DFT results

Within DD-PBE0 on HSE06 geometries, the Ru_Si defect in 3C-silicon carbide (F-43m) (3C polytype, charge +1, spin 1/2, about D2d symmetry, nucleus: Si with 4 C at 1.88 to 1.92 Å, 3.11 Å from the atom with the most spin, mean of 4 alike) is found to have a Voronoi atomic spin population ρ of 0.022 electrons.